{"formula": "tantalum metal", "sg": "Im-3m", "case": "H at a vacancy trap site", "xc": "PBEsol on rescaled r2SCAN geometries", "remark": "not checked against measurements", "base-10 logarithm of the number of vacancies per host atom needed to bind half of the hydrogen atoms at 100 °C": -6.1, "base-10 logarithm of the number of vacancies per host atom needed to bind half of the hydrogen atoms at 400 °C": -3.6, "base-10 logarithm of the number of vacancies per host atom needed to bind half of the hydrogen atoms at 800 °C": -2.5}
{"formula": "diniobium nitride", "sg": "P-31m", "case": "one H atom captured by the N monovacancy, energetically most favorable N site", "xc": "RPBE on rescaled r2SCAN geometries", "remark": "not checked against measurements", "base-10 logarithm of the number of vacancies per host atom needed to bind half of the hydrogen atoms at 100 °C": -8.3, "base-10 logarithm of the number of vacancies per host atom needed to bind half of the hydrogen atoms at 400 °C": -4.8, "base-10 logarithm of the number of vacancies per host atom needed to bind half of the hydrogen atoms at 800 °C": -3.2}
{"formula": "TiC", "sg": "Fm-3m", "case": "H trapped at a vacancy of C", "xc": "r2SCAN+rVV10 on rescaled r2SCAN geometries", "remark": "not checked against measurements", "base-10 logarithm of the number of vacancies per host atom needed to bind half of the hydrogen atoms at 100 °C": -28.1, "base-10 logarithm of the number of vacancies per host atom needed to bind half of the hydrogen atoms at 400 °C": -15.5, "base-10 logarithm of the number of vacancies per host atom needed to bind half of the hydrogen atoms at 800 °C": -9.7}
{"formula": "niobium mononitride", "sg": "P-6m2", "case": "one H atom captured by the Nb monovacancy", "xc": "PBEsol on rescaled r2SCAN geometries", "remark": "not checked against measurements", "base-10 logarithm of the number of vacancies per host atom needed to bind half of the hydrogen atoms at 100 °C": -11.6, "base-10 logarithm of the number of vacancies per host atom needed to bind half of the hydrogen atoms at 400 °C": -6.8, "base-10 logarithm of the number of vacancies per host atom needed to bind half of the hydrogen atoms at 800 °C": -4.5}
{"formula": "Ti₂AlC", "sg": "P6₃/mmc", "case": "one H atom captured by the C monovacancy", "xc": "PBEsol on rescaled r2SCAN geometries", "remark": "not checked against measurements", "base-10 logarithm of the number of vacancies per host atom needed to bind half of the hydrogen atoms at 100 °C": -7.1, "base-10 logarithm of the number of vacancies per host atom needed to bind half of the hydrogen atoms at 400 °C": -4.0, "base-10 logarithm of the number of vacancies per host atom needed to bind half of the hydrogen atoms at 800 °C": -2.6}
{"formula": "hafnium mononitride", "sg": "Fm-3m", "case": "one H atom captured by the N monovacancy", "xc": "PBEsol on rescaled r2SCAN geometries", "remark": "not checked against measurements", "base-10 logarithm of the number of vacancies per host atom needed to bind half of the hydrogen atoms at 100 °C": -25.8, "base-10 logarithm of the number of vacancies per host atom needed to bind half of the hydrogen atoms at 400 °C": -14.5, "base-10 logarithm of the number of vacancies per host atom needed to bind half of the hydrogen atoms at 800 °C": -9.4}
{"formula": "tantalum hemicarbide", "sg": "P-3m1", "case": "one H atom captured by the C monovacancy", "xc": "RPBE on rescaled r2SCAN geometries", "remark": "not checked against measurements", "base-10 logarithm of the number of vacancies per host atom needed to bind half of the hydrogen atoms at 100 °C": -6.3, "base-10 logarithm of the number of vacancies per host atom needed to bind half of the hydrogen atoms at 400 °C": -3.7, "base-10 logarithm of the number of vacancies per host atom needed to bind half of the hydrogen atoms at 800 °C": -2.5}
{"formula": "RuO2", "sg": "P42/mnm", "case": "H trapped at a vacancy of O", "xc": "r²SCAN", "remark": "not checked against measurements; run without spin, though r2SCAN would give the crystal moments", "base-10 logarithm of the number of vacancies per host atom needed to bind half of the hydrogen atoms at 100 °C": -16.8, "base-10 logarithm of the number of vacancies per host atom needed to bind half of the hydrogen atoms at 400 °C": -9.3, "base-10 logarithm of the number of vacancies per host atom needed to bind half of the hydrogen atoms at 800 °C": -5.9}
{"formula": "iridium", "sg": "Fm-3m", "case": "H at a vacancy trap site", "xc": "RPBE on rescaled r2SCAN geometries", "remark": "not checked against measurements", "base-10 logarithm of the number of vacancies per host atom needed to bind half of the hydrogen atoms at 100 °C": -11.4, "base-10 logarithm of the number of vacancies per host atom needed to bind half of the hydrogen atoms at 400 °C": -6.4, "base-10 logarithm of the number of vacancies per host atom needed to bind half of the hydrogen atoms at 800 °C": -4.1}
{"formula": "VN", "sg": "P-6m2", "case": "H trapped at a vacancy of V", "xc": "RPBE on rescaled r2SCAN geometries", "remark": "not checked against measurements", "base-10 logarithm of the number of vacancies per host atom needed to bind half of the hydrogen atoms at 100 °C": -8.5, "base-10 logarithm of the number of vacancies per host atom needed to bind half of the hydrogen atoms at 400 °C": -5.3, "base-10 logarithm of the number of vacancies per host atom needed to bind half of the hydrogen atoms at 800 °C": -3.8}
{"formula": "dimolybdenum carbide", "sg": "Pbcn", "case": "one H atom captured by the C monovacancy", "xc": "RPBE on rescaled r2SCAN geometries", "remark": "not checked against measurements", "base-10 logarithm of the number of vacancies per host atom needed to bind half of the hydrogen atoms at 100 °C": -8.2, "base-10 logarithm of the number of vacancies per host atom needed to bind half of the hydrogen atoms at 400 °C": -4.7, "base-10 logarithm of the number of vacancies per host atom needed to bind half of the hydrogen atoms at 800 °C": -3.0}